Simulation summary

V4Ir (C2/m) / MACE-MPA-0 (machine-learned potential) / shear modulus (VRH average): 82.52 GPa / E$_{VRH}$: 220.5 GPa / Poisson's ratio (Voigt–Reuss–Hill average): 0.336 / longitudinal acoustic velocity (polycrystalline average): 5.891 km/s / aggregate shear-wave velocity V$_S$: 2.928 km/s / Θ$_D$ (elastic): 409.2 K